Calculated properties

Crystal  System  Method  Remark  Formation enthalpy [eV]
nickel hexathiohypodiphosphate  neutral P-site vacancy (VP) in a sheet, 30-atom supercell, referenced to the pure elements  DFT (PBEsol)  doubtful  -0.54